Relaxed structures from a DFT study of Rh(C2H4)2(acac) adsorbed on Rh(211) precovered with 1.7 acac per nm²

They can include metastable forms and reference structures, such as a clean host or a free molecule. Learned potentials proposed many of the starting structures, and made any amorphous part.

A slab (C24H36O8Rh121), relaxed in rev-vdW-DF2 with the first 60 atoms held:
189
Lattice="13.4753 0 0 -2.6951 13.2031 0 0 0 30" pbc="T T F"
Rh 6.738 0 6
Rh -0.27 1.32 6
Rh 6.199 2.641 6
Rh -0.808 3.961 6
Rh 5.66 5.281 6
Rh -1.347 6.601 6
Rh 5.121 7.922 6
Rh -1.887 9.242 6
Rh 4.582 10.562 6
Rh -2.426 11.883 6
Rh 2.156 0.44 6.778
Rh 8.624 1.76 6.778
Rh 1.617 3.081 6.778
Rh 8.085 4.401 6.778
Rh 1.078 5.721 6.778
Rh 7.546 7.042 6.778
Rh 0.539 8.362 6.778
Rh 7.007 9.682 6.778
Rh 0 11.002 6.778
Rh 6.468 12.323 6.778
Rh 11.05 0.88 7.556
Rh 4.043 2.2 7.556
Rh 10.511 3.521 7.556
Rh 3.504 4.841 7.556
Rh 9.972 6.161 7.556
Rh 2.965 7.482 7.556
Rh 9.433 8.802 7.556
Rh 2.426 10.122 7.556
Rh 8.894 11.443 7.556
Rh 1.887 12.763 7.556
Rh 0 0 8.334
Rh 6.468 1.32 8.334
Rh -0.539 2.641 8.334
Rh 5.929 3.961 8.334
Rh -1.078 5.281 8.334
Rh 5.39 6.601 8.334
Rh -1.617 7.922 8.334
Rh 4.851 9.242 8.334
Rh -2.156 10.562 8.334
Rh 4.312 11.883 8.334
Rh 8.894 0.44 9.112
Rh 1.887 1.76 9.112
Rh 8.355 3.081 9.112
Rh 1.347 4.401 9.112
Rh 7.816 5.721 9.112
Rh 0.808 7.042 9.112
Rh 7.277 8.362 9.112
Rh 0.27 9.682 9.112
Rh 6.738 11.002 9.112
Rh -0.269 12.323 9.112
Rh 4.312 0.88 9.89
Rh 10.78 2.2 9.89
Rh 3.773 3.521 9.89
Rh 10.241 4.841 9.89
Rh 3.234 6.161 9.89
Rh 9.702 7.482 9.89
Rh 2.695 8.802 9.89
Rh 9.163 10.122 9.89
Rh 2.156 11.443 9.89
Rh 8.624 12.763 9.89
Rh 13.184 1.315 10.643
Rh 12.641 3.958 10.642
Rh 12.113 6.609 10.639
Rh 11.58 9.248 10.646
Rh 11.024 11.876 10.648
Rh 6.187 2.651 10.653
Rh 5.641 5.283 10.656
Rh 5.096 7.92 10.663
Rh 4.568 10.557 10.66
Rh 4.02 13.196 10.657
Rh 2.139 0.434 11.381
Rh 8.596 1.756 11.395
Rh 1.595 3.081 11.382
Rh 8.071 4.431 11.438
Rh 1.051 5.72 11.39
Rh 7.509 7.054 11.44
Rh 0.523 8.379 11.423
Rh 6.993 9.668 11.43
Rh -0.024 10.999 11.404
Rh 6.45 12.309 11.404
Rh 11.045 0.875 12.19
Rh 4.055 2.21 12.178
Rh 10.508 3.51 12.181
Rh 3.506 4.844 12.208
Rh 9.962 6.194 12.197
Rh 9.418 8.816 12.19
Rh 2.448 10.122 12.193
Rh 8.88 11.458 12.222
Rh 1.896 12.768 12.233
Rh 2.965 7.481 12.267
Rh 13.472 0.001 12.996
Rh 6.478 1.333 13.027
Rh 12.918 2.649 12.993
Rh 5.935 3.971 13.02
Rh 12.377 5.286 12.996
Rh 5.374 6.592 12.995
Rh -1.588 7.953 12.994
Rh 4.854 9.249 13.034
Rh 11.294 10.584 13.03
Rh 4.296 11.889 13.038
Rh 8.869 0.427 13.668
Rh 1.835 1.746 13.653
Rh 8.379 3.073 13.68
Rh 1.275 4.398 13.666
Rh 0.758 7.009 13.667
Rh 0.237 9.723 13.712
Rh 6.716 11.004 13.703
Rh -0.288 12.364 13.668
Rh 7.824 5.729 13.773
Rh 7.229 8.347 13.88
Rh 3.663 3.481 14.445
Rh 10.226 4.827 14.435
Rh 9.914 7.458 14.448
Rh 4.253 0.9 14.466
Rh 10.793 2.266 14.502
Rh 3.117 6.106 14.487
Rh 2.618 8.729 14.525
Rh 9.144 10.115 14.532
Rh 2.156 11.445 14.506
Rh 8.645 12.764 14.505
O 0.663 10.345 15.749
H 5.063 6.37 15.799
O 12.346 1.959 15.885
O 7.596 6.252 15.871
C 6.915 7.432 15.864
H 0.933 0.361 15.95
H 12.209 5.788 15.951
C 7.48 8.745 16.05
H -0.546 8.097 16.111
H 4.884 8.125 16.07
C 12.305 0.689 16.224
O 9.608 1.878 16.229
C 1.281 9.23 16.195
O 4.582 1.555 16.344
H 6.247 3.767 16.283
C 5.497 7.249 16.306
H 6.73 9.487 16.337
O 3.295 11.505 16.268
C 4.311 2.857 16.415
C 2.896 3.253 16.421
O 9.844 8.228 16.358
C 8.837 9.145 16.432
H 2.219 2.4 16.55
C 11.067 0.039 16.635
O 2.766 5.652 16.595
C 0.145 0.108 16.68
C 11.589 5.339 16.735
Rh 9.523 6.04 16.681
C 2.643 9.234 16.686
C 9.861 0.789 16.831
H 11.647 4.248 16.8
C 0.337 8.199 16.76
H 10.886 12.219 16.778
C 2.368 4.5 16.941
H 0.836 7.227 16.872
C 3.444 10.401 16.882
C 5.411 3.699 16.997
H 7.916 0.004 17.219
H 8.193 3.788 17.187
H 5.071 4.712 17.236
H 8.485 12.348 17.24
H 2.909 8.36 17.286
H 5.468 7.053 17.396
H 0.416 3.834 17.488
H 5.468 10.749 17.492
H 0.421 0.552 17.655
C 8.958 9.951 17.708
H 9.893 10.527 17.738
C 8.803 0.328 17.793
C 8.893 4.366 17.791
H -0.003 8.546 17.753
H 8.098 10.617 17.85
H 5.782 3.207 17.913
C 1.256 4.385 17.947
C 11.246 6.094 17.876
C 4.532 10.366 17.924
H 11.544 7.142 17.953
H 9.746 3.786 18.156
H 0.909 5.372 18.273
H 4.69 9.36 18.328
H 8.488 1.18 18.413
H 7.44 5.872 18.381
H 6.452 12.711 18.434
C 8.472 5.527 18.485
H 8.974 9.237 18.552
H 4.254 11.044 18.747
H 1.587 3.795 18.817
H 11.089 5.585 18.832
H 8.983 5.858 19.392

A slab (C24H36O8Rh121), relaxed in rev-vdW-DF2 with the first 60 atoms held:
189
Lattice="13.4753 0 0 -2.6951 13.2031 0 0 0 30" pbc="T T F"
Rh 6.738 0 6
Rh -0.27 1.32 6
Rh 6.199 2.641 6
Rh -0.808 3.961 6
Rh 5.66 5.281 6
Rh -1.347 6.601 6
Rh 5.121 7.922 6
Rh -1.887 9.242 6
Rh 4.582 10.562 6
Rh -2.426 11.883 6
Rh 2.156 0.44 6.778
Rh 8.624 1.76 6.778
Rh 1.617 3.081 6.778
Rh 8.085 4.401 6.778
Rh 1.078 5.721 6.778
Rh 7.546 7.042 6.778
Rh 0.539 8.362 6.778
Rh 7.007 9.682 6.778
Rh 0 11.002 6.778
Rh 6.468 12.323 6.778
Rh 11.05 0.88 7.556
Rh 4.043 2.2 7.556
Rh 10.511 3.521 7.556
Rh 3.504 4.841 7.556
Rh 9.972 6.161 7.556
Rh 2.965 7.482 7.556
Rh 9.433 8.802 7.556
Rh 2.426 10.122 7.556
Rh 8.894 11.443 7.556
Rh 1.887 12.763 7.556
Rh 0 0 8.334
Rh 6.468 1.32 8.334
Rh -0.539 2.641 8.334
Rh 5.929 3.961 8.334
Rh -1.078 5.281 8.334
Rh 5.39 6.601 8.334
Rh -1.617 7.922 8.334
Rh 4.851 9.242 8.334
Rh -2.156 10.562 8.334
Rh 4.312 11.883 8.334
Rh 8.894 0.44 9.112
Rh 1.887 1.76 9.112
Rh 8.355 3.081 9.112
Rh 1.347 4.401 9.112
Rh 7.816 5.721 9.112
Rh 0.808 7.042 9.112
Rh 7.277 8.362 9.112
Rh 0.27 9.682 9.112
Rh 6.738 11.002 9.112
Rh -0.269 12.323 9.112
Rh 4.312 0.88 9.89
Rh 10.78 2.2 9.89
Rh 3.773 3.521 9.89
Rh 10.241 4.841 9.89
Rh 3.234 6.161 9.89
Rh 9.702 7.482 9.89
Rh 2.695 8.802 9.89
Rh 9.163 10.122 9.89
Rh 2.156 11.443 9.89
Rh 8.624 12.763 9.89
Rh 6.171 2.641 10.65
Rh 5.641 5.277 10.645
Rh 12.106 6.597 10.646
Rh 5.102 7.921 10.641
Rh 4.016 13.201 10.646
Rh 13.183 1.314 10.655
Rh 12.648 3.954 10.652
Rh 11.57 9.242 10.65
Rh 4.553 10.555 10.651
Rh 11.029 11.881 10.658
Rh 2.137 0.435 11.396
Rh 8.595 1.76 11.392
Rh 1.594 3.073 11.399
Rh 8.064 4.406 11.393
Rh 1.056 5.711 11.393
Rh 7.518 7.049 11.411
Rh 0.514 8.356 11.396
Rh 6.984 9.667 11.42
Rh -0.014 11.001 11.389
Rh 6.44 12.315 11.392
Rh 11.049 0.9 12.217
Rh 4.038 2.209 12.247
Rh 10.516 3.539 12.198
Rh 3.504 4.854 12.213
Rh 9.971 6.163 12.214
Rh 2.977 7.454 12.207
Rh 9.434 8.809 12.193
Rh 2.427 10.106 12.235
Rh 8.901 11.449 12.215
Rh 1.893 12.769 12.204
Rh 6.466 1.321 13.017
Rh -0.536 2.639 13.039
Rh 5.944 3.968 13.025
Rh -1.062 5.282 13.007
Rh 5.407 6.605 12.987
Rh -1.615 7.918 13.008
Rh 4.862 9.252 13.011
Rh -2.14 10.563 13.029
Rh 4.304 11.891 12.992
Rh -2.682 13.201 13.032
Rh 8.867 0.442 13.681
Rh 1.868 1.75 13.695
Rh 8.328 3.081 13.667
Rh 1.322 4.388 13.689
Rh 7.811 5.72 13.679
Rh 0.779 7.027 13.683
Rh 0.264 9.682 13.675
Rh 6.71 11.037 13.677
Rh -0.276 12.315 13.678
Rh 7.264 8.348 13.759
Rh 9.706 7.487 14.434
Rh 2.654 8.81 14.429
Rh 8.574 12.778 14.436
Rh 4.285 0.887 14.503
Rh 10.719 2.193 14.457
Rh 3.758 3.459 14.463
Rh 10.222 4.841 14.509
Rh 3.24 6.155 14.475
Rh 9.096 10.139 14.497
Rh 2.09 11.367 14.541
O 6.751 8.301 15.835
O 3.755 11.979 15.839
H 0.174 6.312 15.919
H 8.032 0.95 16.021
H 0.947 2.042 16.055
O 3.68 4.834 16.128
O 3.11 7.604 16.096
H 7.626 3.66 16.313
H 0.479 0.284 16.357
O 9.773 7.965 16.399
C 9.67 9.287 16.443
H -1.692 9.691 16.411
C 3.514 13.102 16.377
O 10.102 2.697 16.469
C 9.753 4.02 16.475
C 8.37 9.953 16.52
O 1.112 11.458 16.454
C 4.861 0.402 16.596
C 10.701 5.088 16.611
C 7.086 9.278 16.562
H 7.749 13.002 16.607
C 0.459 1.315 16.723
O -0.663 3.929 16.743
C 12.133 5.005 16.672
H -1.214 7.167 16.679
H 8.055 5.311 16.839
C -0.565 6.286 16.751
C 7.388 0.672 16.884
C 8.329 4.249 16.924
H 10.291 6.057 16.901
H 5.355 10.453 16.924
H 10.805 11.089 16.913
Rh 11.975 2.051 16.995
C 10.894 9.996 16.984
C 1.198 12.595 16.996
H 8.38 10.888 17.08
H 4.823 1.318 17.19
C 11.25 0.089 17.307
C 2.832 7.417 17.34
H 7.105 1.583 17.424
C 3.417 4.974 17.383
H 9.38 12.581 17.386
H 7.996 0.021 17.532
C 6.033 9.798 17.505
H 1.298 8.868 17.606
H 2.958 2.928 17.729
H 0.016 6.3 17.688
H 5.436 8.953 17.875
H 2.919 9.479 17.909
H 8.226 3.933 17.979
C 3.019 6.181 17.981
H 11.044 9.71 18.042
C 0.255 1.623 18.081
C 2.268 8.604 18.062
H 4.608 3.4 18.191
C 3.555 3.725 18.202
H -0.551 12.215 18.185
C 0.351 12.839 18.213
H 2.769 0.692 18.308
H 6.455 10.371 18.341
C 10.938 0.905 18.42
H 9.936 1.334 18.513
H 0.61 2.57 18.497
H 0.127 0.817 18.811
H 2.801 6.146 19.048
H 2.133 8.415 19.134
H 0.942 12.562 19.103
H 3.232 3.866 19.241
H 11.489 0.808 19.358

A slab (C24H36O8Rh121), relaxed in rev-vdW-DF2 with the first 60 atoms held:
189
Lattice="13.4753 0 0 -2.6951 13.2031 0 0 0 30" pbc="T T F"
Rh 6.738 0 6
Rh -0.27 1.32 6
Rh 6.199 2.641 6
Rh -0.808 3.961 6
Rh 5.66 5.281 6
Rh -1.347 6.601 6
Rh 5.121 7.922 6
Rh -1.887 9.242 6
Rh 4.582 10.562 6
Rh -2.426 11.883 6
Rh 2.156 0.44 6.778
Rh 8.624 1.76 6.778
Rh 1.617 3.081 6.778
Rh 8.085 4.401 6.778
Rh 1.078 5.721 6.778
Rh 7.546 7.042 6.778
Rh 0.539 8.362 6.778
Rh 7.007 9.682 6.778
Rh 0 11.002 6.778
Rh 6.468 12.323 6.778
Rh 11.05 0.88 7.556
Rh 4.043 2.2 7.556
Rh 10.511 3.521 7.556
Rh 3.504 4.841 7.556
Rh 9.972 6.161 7.556
Rh 2.965 7.482 7.556
Rh 9.433 8.802 7.556
Rh 2.426 10.122 7.556
Rh 8.894 11.443 7.556
Rh 1.887 12.763 7.556
Rh 0 0 8.334
Rh 6.468 1.32 8.334
Rh -0.539 2.641 8.334
Rh 5.929 3.961 8.334
Rh -1.078 5.281 8.334
Rh 5.39 6.601 8.334
Rh -1.617 7.922 8.334
Rh 4.851 9.242 8.334
Rh -2.156 10.562 8.334
Rh 4.312 11.883 8.334
Rh 8.894 0.44 9.112
Rh 1.887 1.76 9.112
Rh 8.355 3.081 9.112
Rh 1.347 4.401 9.112
Rh 7.816 5.721 9.112
Rh 0.808 7.042 9.112
Rh 7.277 8.362 9.112
Rh 0.27 9.682 9.112
Rh 6.738 11.002 9.112
Rh -0.269 12.323 9.112
Rh 4.312 0.88 9.89
Rh 10.78 2.2 9.89
Rh 3.773 3.521 9.89
Rh 10.241 4.841 9.89
Rh 3.234 6.161 9.89
Rh 9.702 7.482 9.89
Rh 2.695 8.802 9.89
Rh 9.163 10.122 9.89
Rh 2.156 11.443 9.89
Rh 8.624 12.763 9.89
Rh 13.185 1.316 10.642
Rh 12.643 3.958 10.642
Rh 12.114 6.603 10.639
Rh 11.585 9.239 10.635
Rh 11.033 11.879 10.645
Rh 6.189 2.648 10.655
Rh 5.647 5.284 10.655
Rh 5.107 7.925 10.654
Rh 4.575 10.562 10.653
Rh 4.024 13.197 10.656
Rh 2.143 0.428 11.388
Rh 8.595 1.755 11.408
Rh 1.595 3.075 11.387
Rh 8.068 4.431 11.436
Rh 1.049 5.714 11.389
Rh 7.515 7.059 11.449
Rh 0.519 8.378 11.431
Rh -0.012 10.997 11.412
Rh 6.449 12.313 11.417
Rh 6.982 9.679 11.467
Rh 11.032 0.882 12.184
Rh 4.054 2.2 12.179
Rh 10.503 3.507 12.182
Rh 3.515 4.83 12.198
Rh 9.958 6.182 12.203
Rh 2.97 7.457 12.218
Rh 9.418 8.822 12.2
Rh 2.419 10.113 12.193
Rh 8.877 11.436 12.23
Rh 1.901 12.762 12.234
Rh 11.313 10.56 12.943
Rh 0.012 0.002 12.994
Rh 6.474 1.323 13.018
Rh 12.928 2.637 13.015
Rh 5.946 3.967 13.034
Rh 12.382 5.276 12.997
Rh 5.378 6.59 12.989
Rh -1.597 7.923 12.981
Rh 4.85 9.238 13.014
Rh 4.294 11.894 13.012
Rh 1.837 1.74 13.658
Rh 8.348 3.082 13.685
Rh 1.28 4.398 13.668
Rh 0.775 7.015 13.67
Rh -0.285 12.339 13.683
Rh 8.877 0.433 13.799
Rh 7.814 5.742 13.788
Rh 6.694 11.011 13.758
Rh 7.283 8.393 13.889
Rh 0.197 9.668 13.895
Rh 10.758 2.225 14.434
Rh 3.656 3.478 14.447
Rh 10.239 4.805 14.434
Rh 2.682 8.755 14.401
Rh 4.26 0.904 14.474
Rh 3.137 6.111 14.468
Rh 9.89 7.45 14.452
Rh 2.116 11.423 14.469
Rh 8.628 12.808 14.452
Rh 9.294 10.134 14.642
O 5.782 11.487 15.564
H 4.949 6.563 15.813
C -0.818 10.033 15.792
O 10.666 11.331 15.828
C 6.134 12.756 15.837
O 7.497 6.284 15.884
C 6.874 7.498 15.875
H -1.488 9.168 15.87
H 12.141 5.825 15.956
C -1.545 11.284 16.004
H 6.808 0.3 16.095
H 4.89 8.333 16.124
C 7.501 8.783 16.058
C 0.561 9.78 16.155
H 6.204 3.744 16.267
C 5.445 7.405 16.326
H 6.785 9.567 16.327
O 1.479 10.73 16.286
C 7.563 12.836 16.29
H 1.313 0.175 16.431
O 4.511 1.562 16.375
C 4.261 2.869 16.425
C 2.852 3.291 16.419
O 9.83 8.134 16.397
O 10.579 2.016 16.463
C 8.865 9.094 16.491
C 7.786 0.35 16.592
H 2.159 2.453 16.558
O 2.781 5.69 16.553
H 0.189 7.679 16.59
C 10.962 0.798 16.723
H 8.09 1.399 16.703
H 11.593 4.228 16.725
C 11.516 5.32 16.703
Rh 9.431 5.988 16.667
H 1.912 8.156 16.692
H 7.899 11.907 16.757
C -0.957 12.43 16.789
H 0.136 12.462 16.75
C 2.359 4.558 16.927
C 0.874 8.489 16.876
C 5.369 3.714 16.984
H 8.114 3.699 17.029
H 5.048 4.742 17.18
H 12.921 1.357 17.391
H 5.416 7.197 17.412
H 0.399 3.971 17.553
H 4.983 13.107 17.6
C 12.112 0.671 17.683
C 8.813 4.239 17.668
H 9.803 12.85 17.732
C 8.993 9.827 17.812
H -1.266 12.298 17.844
H 5.733 3.252 17.918
C 11.145 6.01 17.878
H 9.968 10.32 17.906
H 9.668 3.641 17.991
C 1.269 4.511 17.962
H 11.43 7.058 18.011
H 0.783 8.673 17.964
H 8.192 10.559 17.97
H 0.959 5.524 18.246
H 7.347 5.699 18.339
C 8.378 5.352 18.43
H 8.909 9.069 18.612
H 11.76 0.976 18.684
H 10.993 5.449 18.806
H 1.605 3.954 18.851
H 8.883 5.629 19.357

A slab (C24H36O8Rh121), relaxed in rev-vdW-DF2 with the first 60 atoms held:
189
Lattice="13.4753 0 0 -2.6951 13.2031 0 0 0 30" pbc="T T F"
Rh 6.738 0 6
Rh -0.27 1.32 6
Rh 6.199 2.641 6
Rh -0.808 3.961 6
Rh 5.66 5.281 6
Rh -1.347 6.601 6
Rh 5.121 7.922 6
Rh -1.887 9.242 6
Rh 4.582 10.562 6
Rh -2.426 11.883 6
Rh 2.156 0.44 6.778
Rh 8.624 1.76 6.778
Rh 1.617 3.081 6.778
Rh 8.085 4.401 6.778
Rh 1.078 5.721 6.778
Rh 7.546 7.042 6.778
Rh 0.539 8.362 6.778
Rh 7.007 9.682 6.778
Rh 0 11.002 6.778
Rh 6.468 12.323 6.778
Rh 11.05 0.88 7.556
Rh 4.043 2.2 7.556
Rh 10.511 3.521 7.556
Rh 3.504 4.841 7.556
Rh 9.972 6.161 7.556
Rh 2.965 7.482 7.556
Rh 9.433 8.802 7.556
Rh 2.426 10.122 7.556
Rh 8.894 11.443 7.556
Rh 1.887 12.763 7.556
Rh 0 0 8.334
Rh 6.468 1.32 8.334
Rh -0.539 2.641 8.334
Rh 5.929 3.961 8.334
Rh -1.078 5.281 8.334
Rh 5.39 6.601 8.334
Rh -1.617 7.922 8.334
Rh 4.851 9.242 8.334
Rh -2.156 10.562 8.334
Rh 4.312 11.883 8.334
Rh 8.894 0.44 9.112
Rh 1.887 1.76 9.112
Rh 8.355 3.081 9.112
Rh 1.347 4.401 9.112
Rh 7.816 5.721 9.112
Rh 0.808 7.042 9.112
Rh 7.277 8.362 9.112
Rh 0.27 9.682 9.112
Rh 6.738 11.002 9.112
Rh -0.269 12.323 9.112
Rh 4.312 0.88 9.89
Rh 10.78 2.2 9.89
Rh 3.773 3.521 9.89
Rh 10.241 4.841 9.89
Rh 3.234 6.161 9.89
Rh 9.702 7.482 9.89
Rh 2.695 8.802 9.89
Rh 9.163 10.122 9.89
Rh 2.156 11.443 9.89
Rh 8.624 12.763 9.89
Rh 13.184 1.322 10.634
Rh 12.641 3.967 10.643
Rh 12.112 6.601 10.649
Rh 5.103 7.914 10.643
Rh 11.577 9.239 10.633
Rh 11.032 11.876 10.631
Rh 4.018 13.201 10.644
Rh 6.18 2.642 10.653
Rh 5.635 5.275 10.655
Rh 4.554 10.556 10.659
Rh 2.132 0.431 11.414
Rh 8.602 1.762 11.393
Rh 1.586 3.075 11.386
Rh 8.065 4.412 11.429
Rh 1.067 5.729 11.388
Rh 7.52 7.019 11.446
Rh 0.533 8.378 11.391
Rh 6.981 9.658 11.418
Rh -0.022 11.01 11.418
Rh 6.43 12.315 11.398
Rh 11.046 0.873 12.18
Rh 4.055 2.227 12.205
Rh 10.517 3.522 12.219
Rh 3.506 4.831 12.249
Rh 9.978 6.184 12.213
Rh 2.977 7.508 12.199
Rh 9.438 8.791 12.175
Rh 8.889 11.437 12.165
Rh 1.862 12.762 12.206
Rh 2.445 10.143 12.29
Rh 13.465 0.001 12.941
Rh 6.478 1.319 13.005
Rh 12.917 2.664 12.999
Rh 5.949 3.959 13.021
Rh -1.064 5.288 13.007
Rh 5.397 6.6 13.004
Rh -1.579 7.933 12.997
Rh 4.864 9.243 13.002
Rh 11.312 10.536 12.985
Rh 4.318 11.9 13.03
Rh 8.89 0.425 13.692
Rh 1.821 1.78 13.654
Rh 8.372 3.036 13.685
Rh 1.307 4.398 13.676
Rh 0.79 7.062 13.656
Rh 7.258 8.37 13.74
Rh 0.258 9.694 13.695
Rh 6.738 11.023 13.689
Rh 7.816 5.711 13.8
Rh -0.382 12.307 13.786
Rh 4.216 0.89 14.407
Rh 3.144 6.118 14.446
Rh 9.115 10.137 14.386
Rh 10.76 2.162 14.467
Rh 3.704 3.53 14.51
Rh 10.212 4.811 14.47
Rh 9.79 7.544 14.478
Rh 2.678 8.773 14.546
Rh 2.127 11.538 14.543
Rh 8.695 12.752 14.519
H 0.097 0.792 15.379
H 5.473 6.271 15.567
O -1.212 11.927 15.747
C 12.99 0.023 15.918
O 7.904 5.478 15.986
O 3.642 9.98 15.983
O 2.372 7.388 16.13
H 7.005 0.747 16.217
H -0.727 6.74 16.206
O 11.54 1.861 16.308
C 9.067 4.84 16.334
H 4.993 7.915 16.256
H -1.315 8.421 16.314
C -2.336 12.116 16.307
C 4.889 0.47 16.422
C 11.742 0.544 16.45
C 3.593 1.119 16.447
H 8.14 2.905 16.443
C 10.607 6.92 16.389
C 5.549 6.99 16.397
H 8.078 10.025 16.42
O 2.212 12.34 16.431
O 4.178 3.492 16.546
C 10.334 5.496 16.506
H 2.75 0.446 16.619
H 6.093 2.24 16.645
C 3.284 2.544 16.585
O 9.64 7.839 16.604
H 6.275 9.775 16.623
C -1.469 7.397 16.684
Rh 7.602 7.389 16.691
C 6.169 1.159 16.805
H 1.148 2.154 16.81
H 1.597 3.881 16.761
C 7.275 9.472 16.939
C 8.801 3.542 17.047
H 11.123 4.894 16.973
C 1.907 2.888 17.111
H 10.316 10.278 17.054
H 9.729 2.996 17.258
C 3.588 9.855 17.256
H 9.837 0.244 17.358
C 2.564 7.574 17.402
C 10.835 11.173 17.443
H 4.783 11.633 17.392
H 8.188 12.006 17.462
C 8.176 13.101 17.501
C 5.92 6.524 17.668
H 6.135 5.46 17.803
H -1.305 7.39 17.778
H 6.372 0.973 17.877
H -1.687 10.831 17.868
H 8.278 3.766 17.996
H 2.992 5.579 18
H 1.267 5.995 18.039
C 3.031 8.762 17.958
C 4.249 10.948 18.059
H 1.951 2.902 18.216
C 7.537 8.885 18.187
H 10.214 11.628 18.222
C 2.276 6.378 18.259
H 11.199 0.224 18.506
H 5.625 7.062 18.571
H 8.539 8.949 18.622
H 3.474 11.516 18.596
H 4.942 10.524 18.802
H 6.734 8.73 18.91
H 3.09 8.804 19.047
H 2.36 6.608 19.328

A slab (C24H36O8Rh121), relaxed in rev-vdW-DF2 with the first 60 atoms held:
189
Lattice="13.4753 0 0 -2.6951 13.2031 0 0 0 30" pbc="T T F"
Rh 6.738 0 6
Rh -0.27 1.32 6
Rh 6.199 2.641 6
Rh -0.808 3.961 6
Rh 5.66 5.281 6
Rh -1.347 6.601 6
Rh 5.121 7.922 6
Rh -1.887 9.242 6
Rh 4.582 10.562 6
Rh -2.426 11.883 6
Rh 2.156 0.44 6.778
Rh 8.624 1.76 6.778
Rh 1.617 3.081 6.778
Rh 8.085 4.401 6.778
Rh 1.078 5.721 6.778
Rh 7.546 7.042 6.778
Rh 0.539 8.362 6.778
Rh 7.007 9.682 6.778
Rh 0 11.002 6.778
Rh 6.468 12.323 6.778
Rh 11.05 0.88 7.556
Rh 4.043 2.2 7.556
Rh 10.511 3.521 7.556
Rh 3.504 4.841 7.556
Rh 9.972 6.161 7.556
Rh 2.965 7.482 7.556
Rh 9.433 8.802 7.556
Rh 2.426 10.122 7.556
Rh 8.894 11.443 7.556
Rh 1.887 12.763 7.556
Rh 0 0 8.334
Rh 6.468 1.32 8.334
Rh -0.539 2.641 8.334
Rh 5.929 3.961 8.334
Rh -1.078 5.281 8.334
Rh 5.39 6.601 8.334
Rh -1.617 7.922 8.334
Rh 4.851 9.242 8.334
Rh -2.156 10.562 8.334
Rh 4.312 11.883 8.334
Rh 8.894 0.44 9.112
Rh 1.887 1.76 9.112
Rh 8.355 3.081 9.112
Rh 1.347 4.401 9.112
Rh 7.816 5.721 9.112
Rh 0.808 7.042 9.112
Rh 7.277 8.362 9.112
Rh 0.27 9.682 9.112
Rh 6.738 11.002 9.112
Rh -0.269 12.323 9.112
Rh 4.312 0.88 9.89
Rh 10.78 2.2 9.89
Rh 3.773 3.521 9.89
Rh 10.241 4.841 9.89
Rh 3.234 6.161 9.89
Rh 9.702 7.482 9.89
Rh 2.695 8.802 9.89
Rh 9.163 10.122 9.89
Rh 2.156 11.443 9.89
Rh 8.624 12.763 9.89
Rh 6.182 2.637 10.645
Rh 12.112 6.598 10.646
Rh 5.098 7.918 10.648
Rh 11.568 9.24 10.648
Rh 4.031 13.2 10.645
Rh 13.184 1.314 10.654
Rh 12.639 3.957 10.654
Rh 5.634 5.281 10.652
Rh 4.56 10.558 10.656
Rh 11.023 11.882 10.658
Rh 2.131 0.438 11.395
Rh 8.615 1.749 11.417
Rh 1.584 3.073 11.401
Rh 8.064 4.395 11.393
Rh 1.048 5.71 11.406
Rh 7.522 7.041 11.39
Rh 0.524 8.363 11.394
Rh 6.98 9.684 11.396
Rh -0.029 11.001 11.396
Rh 6.44 12.325 11.431
Rh 11.044 0.873 12.205
Rh 4.037 2.201 12.201
Rh 10.514 3.538 12.235
Rh 3.507 4.808 12.222
Rh 9.976 6.17 12.181
Rh 2.964 7.479 12.186
Rh 9.428 8.81 12.208
Rh 2.426 10.155 12.214
Rh 8.896 11.432 12.245
Rh 1.888 12.771 12.177
Rh 0.014 0.006 13.041
Rh 6.487 1.335 12.987
Rh -0.54 2.644 13.021
Rh 5.936 3.961 13.007
Rh 12.387 5.288 13.034
Rh 5.394 6.601 13.041
Rh -1.584 7.933 12.997
Rh 4.844 9.237 13.033
Rh -2.146 10.563 13.013
Rh 4.298 11.886 13.02
Rh 1.86 1.763 13.692
Rh 8.346 3.105 13.682
Rh 1.333 4.402 13.702
Rh 7.785 5.724 13.671
Rh 0.798 7.041 13.697
Rh 7.242 8.355 13.684
Rh 0.281 9.691 13.697
Rh 6.713 10.964 13.686
Rh -0.292 12.318 13.684
Rh 8.866 0.449 13.768
Rh 4.316 0.868 14.428
Rh 10.782 2.216 14.44
Rh 3.171 6.168 14.417
Rh 9.708 7.475 14.433
Rh 2.652 8.771 14.419
Rh 3.769 3.501 14.49
Rh 10.18 4.865 14.506
Rh 9.16 10.086 14.486
Rh 2.116 11.441 14.515
Rh 8.586 12.747 14.48
O 8.464 0.268 15.861
H 7.054 3.108 16.236
H -1.05 9.537 16.222
H 4.999 11.074 16.235
H 6.246 0.901 16.29
C 5.188 1.19 16.338
H -0.071 1.486 16.334
C 6.54 12.571 16.348
O 10.781 1.961 16.428
H 5.949 4.521 16.41
O 9.883 5.409 16.436
H 11.51 7.362 16.421
C 10.471 7.712 16.406
H -2.074 10.997 16.398
O 2.047 12.059 16.441
C 4.252 0.098 16.512
C 11.38 0.796 16.541
C 4.941 2.622 16.467
C 9.466 6.674 16.507
C 10.301 9.15 16.5
O 3.762 3.16 16.56
H 7.362 6.259 16.594
O 9.152 9.754 16.571
C 7.966 12.746 16.558
C 6.145 3.49 16.73
C -1.926 9.963 16.737
H 6.619 10.441 16.743
H -0.491 12.728 16.743
C 5.913 11.282 16.808
C 12.815 0.837 17
H 8.474 11.907 17.044
H 10.569 13.039 17.023
H 2.526 1.257 17.116
C 8.104 6.886 17.11
H 7.798 7.937 17.063
C 2.917 0.235 17.188
H 6.334 3.495 17.82
H -1.712 9.972 17.822
H 5.639 11.399 17.872
H 12.839 1.272 18.014
H 8.139 6.567 18.168
H 10.801 3.493 18.282
H 0.342 13.171 18.254
H 3.81 12.745 18.575
H 6.212 1.172 19.249
H 8.128 2.451 19.201
H 7.007 10.152 19.242
C 6.711 0.212 19.425
C 10.596 3.36 19.357
H 10.617 12.763 19.417
C 8.789 1.625 19.46
H 8.787 9.787 19.526
C 8.199 0.366 19.61
C 10.153 1.942 19.596
H 9.814 4.08 19.633
O 11.09 1.113 19.89
H 11.516 3.567 19.917
C 7.873 10.253 19.9
O 6.116 12.473 19.902
H 10.5 11.015 19.986
C 10.221 12.059 20.152
Rh 8.117 12.326 20.277
H 3.587 12.939 20.32
C 7.686 10.501 21.267
C 9.875 12.503 21.437
H 12.662 0.359 21.692
H 6.676 10.589 21.676
H 8.457 10.226 21.991
H 9.879 11.819 22.288
